Calculated properties

a mean-field microkinetic model on optB88-vdW//rev-vdW-DF2 (worse than guessing on published processes) run on thermal ALD of Ir on Ir(111) from Ir(CH2CHCHCH2)Cp, then O2, then H2, doses: 10 Pa for 2 s then 100 Pa for 10 s then 100 Pa for 10 s, with 5 s purges (remark: this model missed its lab check; the model has no sink for the precursor's carbon, so any that stays limits growth; no sign that the precursor is stable; near this end, the outcome rests on a by-product's vapour pressure, which is very unsure; near this end, etching may be this functional's error) finished: highest temperature of the ALD window (scanned from 50 to 400 °C) = 375 °C